First-principles data

compound, system, theory, remark, atoms-in-molecules (AIM) charge on Rh in the ground state [e], "Bader charge on core-ionised Rh, counting the hole's positive charge [e]"
adsorbate-free Rh(111), "surface Rh atom (bonded to 9 Rh, and to N and 3 Si of the adsorbate; level with the adsorbate-free surface's top heavy atom) beside reacted trisilylamine (split into H3NSi3 (on Rh) and 6 × H (on Rh)), at a coverage of 1.01/nm²", r2SCAN on r2SCAN+rVV10 geometries, other products may be lower, 0.01, -0.09